DFT results

Cl-covered Si(110), reaction BH3(g) + Cl* → BH2* + HCl(g) (exchange with a surface group; the two bonds swap partners) at a surface Si atom, 1.25 nm² cell | rev-vdW-DF2//r2SCAN+rVV10 (remark: not checked against measurements; includes the strain of a crowded layer) | reaction energy (from the separated reactants to the separated products): 0.24 eV
underdense amorphous InGaZnO₄ of density 4.75 g/cm³, 17 O atoms (those within 4 Å of the defect) at an O vacancy holding two H (charge 0; as two H on metals; the missing O was bonded to 2 In, 1 Ga and 1 Zn; nearest metals Zn at 2.0 Å, Ga at 2.4 Å, In at 2.5 Å, In at 2.5 Å and Ga at 3.3 Å) | r²SCAN (remark: not checked against measurements; a learned potential made the glass) | mean initial-state O 1s binding-energy shift (relative to the same atoms without the defect): 0.04 eV
gaseous Zr(MeCp)(NMe2)3 | PBE0-D3(BJ) | shortest Zr-C distance (centre to ligand): 2.544 Å | longest Zr-C distance (centre to ligand): 2.569 Å | shortest Zr-N distance (centre to ligand): 2.056 Å | longest Zr-N distance (centre to ligand): 2.069 Å | intrinsic atomic orbital charge on the central Zr: 1.36 e | Bader charge on the central Zr: 2.32 e
Al(EtCp)(CH3)2 adsorbed on Al-terminated RuAl(100) | rev-vdW-DF2 (remark: this method missed its lab check) | adsorption energy (negative if bound): -1.78 eV | formation energy (against Al(s), CH4(g) and H2(g)): 6.42 eV
gaseous GeOBr2, name: dibromooxogermanium | r2SCAN-D4//ωB97X-D3(BJ) (remark: this method's mean absolute error is over its lab check's limit) | vertical ionization energy: 10.35 eV
C₂H₂* → 2 CH* on Si-terminated NbSi₂(101̄2) | harmonic transition-state theory on r2SCAN+rVV10//rev-vdW-DF2 (remark: the same calculation in rev-vdW-DF2 missed its lab check on barriers) | log10 of the forward rate constant in s⁻¹ (200 °C): 3.9 | log10 of the forward rate constant in s⁻¹ (300 °C): 5.5 | log10 of the forward rate constant in s⁻¹ (400 °C): 6.7 | log10 of the backward rate constant in s⁻¹ (300 °C, per site at unit coverages): 1.9 | log10 of the reaction probability per collision from the gas (300 °C): 0.0
vapor-phase elimination of atomic Br from TaCl₂Br₂ to give TaCl₂Br | B2GP-PLYP-D3(BJ)//ωB97X-D3(BJ) (remark: not checked against measurements; a ground state's spin is unsure) | bond dissociation energy at 0 K: 3.93 eV
bare copper(111), H2 adsorbed on a full inhibitor layer of pivalic acid (bound by tBuCOOH → C5H9O2* + ½ H2; 3.4 per nm²), 1.48 nm² cell | r2SCAN+rVV10 | shortest distance from the molecule's H to the surface's Cu: 1.90 Å | elongation of the molecule's most stretched H-H bond on adsorption: 4 % | net Bader charge of the adsorbed molecule: 0.05 e
the first intermediate in the aqueous cleavage of the Ge-Si bond of Ge(SiH3)(OH)2-SiH3 (a cluster model of SiGe) by water (helped by NH3), 3 further explicit waters, etchant at 1 mol/L, associative path; at this point: adduct | ωB97M-V/SMD//B3LYP-D4 | Ge-Si Wiberg bond order (bond to the leaving group): 0.93 | intrinsic atomic orbital charge on the central Ge: 0.87 e | intrinsic atomic orbital charge on the leaving Si: 0.39 e
a-Ga₂O₃, O atom (bonded to 3 Ga at 1.89 to 1.94 Å), defect-free, quenched sample 1 | HSE06 on r2SCAN geometries (remark: such values missed their lab check; a learned potential made the glass) | quadrupole coupling C_Q of ¹⁷O: 5.77 MHz
Sr and Ge co-doped wurtzite GaN (25% and 25% of cation sites, respectively), stress-free, one quasi-random Ga24Sr12Ge12N48 cell | r²SCAN (remark: not checked against measurements; the gap is narrow, which makes responses unsure) | static permittivity perpendicular to c (at fixed strain): 12.99 | static permittivity along c (at fixed strain): 14.05
reaction SiH3Cl* → SiH3* + Cl* on Si-terminated NiSi2(111) precovered with 3.3 (EtCp) per nm², 1.54 nm² cell | harmonic transition-state theory on RPBE//rev-vdW-DF2 (remark: the layer rearranges into a lower form than its reference; the layer has a lower arrangement that the search missed; the barrier may be too high, as the path starts above the reactants' lowest state; the surface itself rearranges; the search may have missed a lower arrangement of the layer) | log10 of the backward rate constant in s⁻¹ (300 °C, per site at unit coverages): 2.3
a-GaZnO (Ga:Zn = 5:1), Ga atom (bonded to 5 O; 3.33 Å from the defect) at an O vacancy (charge +2; the missing O was bonded to 1 Ga and 2 Zn; nearest metals Ga at 2.3 Å, Zn at 2.9 Å, Ga at 2.9 Å, Zn at 2.9 Å and Ga at 3.3 Å) | r²SCAN (remark: not checked against measurements; a learned potential made the glass; without the cell's charged background, about 0.2 eV higher per unit of positive charge; with the core hole its sign may differ) | initial-state Ga 1s binding-energy shift (relative to its element's mean in the defect-free film): -0.18 eV | initial-state Ga 1s binding-energy shift (relative to the same atom without the defect): 0.02 eV
second intermediate in the aqueous cleavage of the Si-C bond of Si(OH)3-C(SiH3)3 (a cluster model of SiC or SiCO) by HF2⁻, 3 further explicit waters, etchant at 1 mol/L, associative path; at this point: with the bond broken and a new group on the center | B3LYP-D4/C-PCM | Si-C distance (bond to the leaving group): 5.025 Å | Si-F distance (new bond): 1.611 Å | angle between the new bond and the bond to the leaving group: 121 degrees
reaction Hf(N(CH3)2)2(NH2)* → Hf(N(CH3)2)2(NH)* + H* on Hf/N-terminated HfN(100) | optB88-vdW//rev-vdW-DF2 (remark: this method puts whole depositions too far uphill; the program warned about an electronic state) | reaction energy (each species adsorbed separately): -0.71 eV
baddeleyite-type hafnium dioxide, tantalum at an interstitial site, net spin 1 μB at charge +2 and 0 μB at charge +1 | DD-r2SCAN (remark: such barriers missed their lab check, and real ones can be far lower) | classical capture barrier from the configuration-coordinate curves (electron capture at charge +2): 0.52 eV | Marcus capture barrier (electron capture at charge +2): 0.39 eV